{"compound": "(100) surface of MgO, initially bare, where 5.7 O per nm² are each replaced by 2 F", "system": "recoil ejection of Mg from the surface, outward kick perpendicular to the surface on the Mg atom (1 Mg-O plus 4 Mg-F surface bonds, 0.16 Å below the top atom), 1.41 nm² supercell at 0 K", "method": "r2SCAN", "pre-recoil Mg–O bond distance between the kicked species and the surface [Å]": 1.97, "mean Mg–F anchoring bond length, pre-kick [Å]": 1.94, "initial Bader charge of the Mg recoil atom [e]": 1.69, "mean Bader charge on the bonded F neighbors before the kick [e]": -0.87, "mean Bader charge on the bonded O neighbors before the kick [e]": -1.65}